- Cs2SnI6 (Fm-3m), (111) surface, 20.0 Å film: PET-MAD-S 1.6 (machine-learned potential) E_surf 0.1 J m⁻²